Simulation summary

r2SCAN gives stannite CoCu₂S₄Sn a largest single-site spin moment (m_max) of 2.304 μB.
PET-OMat-S (machine-learned potential) predicts that Pd₄Sc₅Zn [P4/mmm, No. 123] has a formation energy of -0.80 eV per atom.
PBEsol gives ordered Ta₁.₇₅Nb₀.₂₅C [Pm, No. 6] a formation energy of -0.65 eV per atom.
optB88-vdW gives rhodium replacing titanium in delta′-NTi₂ [I4₁/amd, No. 141] (substituted fraction x = 1/20) (remark: doubtful: it includes the strain energy of another functional's geometry) an energy of substitution of 2.05 eV.
PBEsol+D3(BJ) gives a neutral cadmium vacancy in ordered Mg₀.₂₅Cd₀.₂₅Zn₀.₅O [R3m, No. 160] (32 atoms per supercell) a total spin moment m_s of the cell of 1.941 μB and a largest single-site spin moment (m_max) of 0.526 μB.
HSE06 gives the (11-20) surface of VW2CN2 [P-6m2] (5.7 Å film) (remark: doubtful: it includes the strain energy of another functional's geometry) a surface energy σ of 3.46 J/m^2.
r2SCAN gives Cu substituting for Ca in Li2CaMgCl6 [R3] (1 in 4) a total spin moment m_s of the cell of 1 μB and a largest single-site spin moment (m_max) of 0.593 μB.
rVV10 predicts that HfSn3S3Se5 [P3m1] has a cell parameter a of 3.831 angstrom and a unit-cell parameter c of 24.14 angstrom.